First-principles data

At the r²SCAN+rVV10 with HSE06 band edges level, C15H13ClN2O2S (space group P-1) shows an n-type doping limit below the CBM of 1.56 eV.
At the r²SCAN with HSE06 band edges level, BaZnAsF (space group P4/nmm) shows an n-type doping limit below the CBM of -0.35 eV.
At the r²SCAN with HSE06 band edges level, Bi2P4O13 (space group C2/c) shows an n-type doping limit below the CBM of 1.44 eV.
At the r²SCAN+rVV10 with HSE06 band edges level, BiSe2 (space group C2/m) shows an n-type doping limit below the CBM of -0.01 eV.
According to r²SCAN with HSE06 band edges, RbMoO3(IO3) (space group Pna21) has an n-type doping limit below the CBM of 1.06 eV.